1. a single Ni adatom at a B step (with a triangular microfacet) of Pd(111): GGA-PBEsol (remark: the same calculation in r2SCAN+rVV10 missed its lab check on barriers) hopping barrier on the upper terrace 0.147 eV, hopping barrier along the step's foot 0.394 eV, barrier for descending the step by a hop, from its upper edge 0.737 eV, Ehrlich-Schwoebel barrier by a hop (descent saddle less terrace saddle) 0.605 eV, barrier for descending the step by exchange, from its upper edge 0.239 eV, Ehrlich-Schwoebel barrier by exchange (descent saddle less terrace saddle) 0.107 eV
2. isolated Mo adatom at the A step of stepped Au(111) (square microfacet): GGA-PBEsol (remark: the same calculation in r2SCAN+rVV10 missed its lab check on barriers; the adatom is metastable, as it's lower once it enters or rearranges the surface) hopping barrier on the upper terrace 0.104 eV, hopping barrier along the step's foot 0.645 eV, barrier for descending the step by a hop, from its upper edge 0.553 eV, Ehrlich-Schwoebel barrier by a hop (descent saddle less terrace saddle) 0.388 eV, barrier for descending the step by exchange, from its upper edge 0.006 eV, Ehrlich-Schwoebel barrier by exchange (descent saddle less terrace saddle) -0.160 eV